## In<sub>3</sub>NP<sub>2</sub> (Imm2), (100)-oriented surface, 7.9 Å slab
MS-PBEl results
electron affinity: 4.07 eV

## RaSrCdSb2 (Cmc21), (110) surface, 9.4 Å film
HSE06 hybrid DFT results
electron affinity: 1.99 eV

## Sr<sub>3</sub>Al<sub>2</sub>O<sub>6</sub> (I4/mmm), (101)-oriented surface, 3.7 Å slab
TASK results
electron affinity: 0.33 eV

## YTaN<sub>2</sub>O (Pnma), (100)-oriented surface, 8.5 Å slab
DFT (PBEsol) results
electron affinity: 3.79 eV

## CdSiPAs (Cc), (010) surface, 12.2 Å film
PBEsol+D3 results
electron affinity: 4.35 eV

## K<sub>3</sub>NbO<sub>2</sub>S<sub>2</sub> (Fmm2), (110)-oriented surface, 17.2 Å slab
MS-PBEl results
electron affinity: 2.02 eV

## MgSnGe2O6 (R3), sheet, 1 layer
r2SCAN+rVV10 results
remark: doubtful
electron affinity: 2.16 eV

## lithium aluminum diselenide (Pna21), (010) surface, 4.1 Å thick film
MGGAC results
electron affinity: 2.41 eV

## InGaPAs (Pmm2), (100)-oriented surface, 10.1 Å slab
r2SCAN meta-GGA results
electron affinity: 4.10 eV

## In<sub>2</sub>AlSb<sub>3</sub> (Imm2), (010)-oriented surface, 6.8 Å slab
DFT (PBEsol) results
electron affinity: 4.57 eV

## SrLaAgSe3 (P21/m), (100) surface, 22.9 Å film
r2SCAN meta-GGA results
electron affinity: 3.81 eV

## BaPdO3 (C2/m), (100) surface, 9.7 Å film
HISS results
electron affinity: 1.51 eV